crystal & case & theory & remark & length of the shortest gallium–chlorine bond [angstrom] & largest bonded Ga–Cl distance [angstrom] & gallium–cobalt bond distance to the surface [angstrom] & gallium–silicon bond distance to the surface [angstrom] & height along the surface normal, measured from the adsorbate-free slab's topmost heavy atom [angstrom] \\
\hline
clean Si-Co-Si trilayer-terminated CoSi$_{2}$(111) & Ga atom (in Cl2Ga; bonded to 2 Cl, and to Co and Si of the surface) of reacted GaCl3 (split into Cl2Ga (on Co and Si) and Cl (on Co and Si)), adsorbate coverage of 0.91 per nm² & r2SCAN+rVV10 & other products may be lower & 2.11 & 2.54 & 2.27 & 2.64 & 1.7 \\